Formula, Space group, System, Method, Remark, Result
SiGe3N4O2, No. 1, -, HSE06+BSE, -, refractive index at 589 nm with excitons 2.050
HgCd3Te4, Amm2, -, CHGNet 0.3.0 (machine-learned potential), -, volume 36.7 Å³ per atom
BeMgSe2, No. 122, -, GGA-PBEsol, -, hole mass (harmonic mean over directions) 0.472 m_e; shear modulus (Hill average) 26.93 GPa; Young's modulus (Hill average) 70.47 GPa; elastic constant C11 93.54 GPa; elastic constant C12 48.01 GPa
TiTaGaC, P-3m1, +3% biaxial strain in the (0001) plane, r²SCAN, without LO-TO splitting, highest zone-center phonon 644 cm⁻¹
Na3CrMo2O6, C2/m, -, vdW-DF-C09, not the ground state, magnetic moment 0.25 μB per atom
CdIn5, No. 123, -, PET-OMAD-S (machine-learned potential), -, lowest optical phonon at the zone centre (negative if imaginary) 25.19 cm⁻¹
TiAgCu, No. 107, -, PBEsol+DMFT, -, theoretical band gap 0.00 eV
CsLiZnTe2, No. 156, -, r²SCAN, doubtful, static dielectric constant 9.9
Mn2RhIn, No. 216, on the lattice of Mn2CoIn, GGA-PBEsol, -, magnetic moment 1.73 μB per atom
Mg2CuGaSe4, No. 121, -, r²SCAN, -, lowest optical phonon at the zone centre (negative if imaginary) 68.05 cm⁻¹; mean electronic relative permittivity 6.136; long-wavelength refractive index (mean over directions) 2.477
Ca3InO, No. 221, -, LDA+U, without LO-TO splitting, highest zone-center phonon 285 cm⁻¹
LuCuO2, R-3m, -, N12, -, shear modulus (Hill average) 40.17 GPa; Young's modulus (Hill average) 109.5 GPa; elastic constant C11 202.8 GPa; elastic constant C12 65.71 GPa; elastic constant C13 97.32 GPa